Calculated properties

| Formula | Theory | Remark | Reaction energy (each species adsorbed separately) [eV] |
|---|---|---|---|
| O abstraction from adsorbed cyclo[CH(O)CHCHCHCH] by the Ru(10-11) surface to form Cp(ads) and O(ads) | rev-vdW-DF2 | not checked against measurements | -1.26 |
| *SiH3SiH2SiH2 → *SiH2SiH2 + *SiH3 on the Si-terminated (111) facet of C54-TiSi2 | RPBE//rev-vdW-DF2 | not checked against measurements | -0.20 |